First-principles data

DD-PBE0 on HSE06 geometries gives a Ge–P defect pair (GeSi–PSi) in β-silicon nitride (charge 0, spin 1/2, about C1 symmetry, nucleus: Si with 4 N at 1.66 to 1.74 Å, 2.99 Å from the atom with the most spin) (remark: this charge is never the stable one; the isotropic part lacks core polarization) an A_iso(²⁹Si) of -42.0 MHz and an axial component b of the ²⁹Si hyperfine tensor (A∥ = a + 2b) of -3.99 MHz.
HISS predicts that a substitutional La impurity at the Zr site (LaZr) in tetragonal zirconium silicate (ZrSiO4) (#141) (M_tot = 1 μ_B at q = 0, M_tot = 0 μ_B at q = -1) (remark: such values missed their lab check) has an E_rel (q = 0, from the q = -1 geometry) of 1.01 eV, a Huang–Rhys factor for lattice relaxation after the charge-state change -1 → 0, evaluated in charge state 0 of 24, an energy of the effective phonon mode at charge 0, 1D configuration coordinate for the 0/-1 transition of 34 meV, an E_rel (q = -1, from the q = 0 geometry) of 1.82 eV, a Huang–Rhys factor for lattice relaxation after the charge-state change 0 → -1, evaluated in charge state -1 of 44 and an energy of the effective phonon mode at charge -1, 1D configuration coordinate for the 0/-1 transition of 37 meV.
DFT-LDA predicts that HfO2:(Ba,W) in the polar Pca2₁ phase, on 3.12% and 3.12% of cation sites respectively (stress-free, one Hf30BaWO64 SQS, monodomain, 1 = long axis, 3 = polarization direction with fluorite as the nonpolar reference) (remark: not checked against measurements) has an elastic stiffness C44 of 91 GPa, an elastic stiffness C55 of 92 GPa and an elastic stiffness C66 of 130 GPa.
PBEsol on r²SCAN+rVV10 geometries predicts that a (001)-oriented ferroelectric PbZr0.5Ti0.5O3 film (P4mm) sandwiched between short-circuited TiC(001) electrodes (16 cation planes thick, ending in (Zr,Ti)O2 below and PbO above, ordered alloy, rock-salt TiC strained to fit the film, abrupt single-domain model) (remark: not checked against measurements; the electrode is strained by up to 7.7%; carriers spilled into the film in r2SCAN+rVV10, so barriers and fields reflect a pinned band edge, not the interface) has a change in mean electron barrier of both interfaces on polarization reversal (P_up − P_down) of -0.31 eV.
transition-state theory with Eckart tunneling on PBE0-D3(BJ)//ωB97X-D3(BJ) predicts that the gas-phase ligand exchange Ni(acac)2 + SiCl4 → Ni(acac)Cl + SiCl3OC(CH3)(CHC(CH3)(O)) (acac: acetylacetonate) (remark: not checked against measurements; a ground state's spin is unsure; overstated, as the saddle lies below the reactants) has a base-10 logarithm of the limiting high-pressure rate constant k_∞ in cm³ molecule⁻¹ s⁻¹ at 100 °C of -17.4, a base-10 logarithm of the limiting high-pressure rate constant k_∞ in cm³ molecule⁻¹ s⁻¹ at 200 °C of -17.1, a base-10 logarithm of the limiting high-pressure rate constant k_∞ in cm³ molecule⁻¹ s⁻¹ at 300 °C of -16.9 and a base-10 logarithm of the limiting high-pressure rate constant k_∞ in cm³ molecule⁻¹ s⁻¹ at 400 °C of -16.7.
r2SCAN meta-GGA gives a S–O defect pair (S_Si–O_i) in silicon (Si) (overall spin moment 1 μB when the defect charge is +1, 0 μB when it is 0, metastable arrangement when it is 0) a configuration-coordinate difference ΔQ between the q = +1 and q = 0 equilibrium geometries of 1.90 amu^½ Å and a peak atomic displacement for the +1/0 charge-state pair of 0.17 Å.
LAK on r²SCAN geometries gives a Ga atom (bonded to 4 O at 1.85 to 1.87 Å) in amorphous In-Ga-Zn oxide (In:Ga:Zn = 1:1:2) (defect-free, quenched sample 7) (remark: such values missed their lab check; a learned potential made the glass) a ⁷¹Ga quadrupole coupling constant (C_Q) of -6.3 MHz.
optB88-vdW//rev-vdW-DF2 predicts that CH3CH(CH3)OH(ad) → CH3CH(CH3)O(ad) + H(ad) on Cp/Rh(111) (Cp precoverage 1.9 × 10¹⁴ cm⁻²) (1.57 nm² surface supercell) (remark: the same calculation in rev-vdW-DF2 missed its lab check on clean surfaces' barriers) has a forward activation barrier from the adsorbed reactant of 0.62 eV.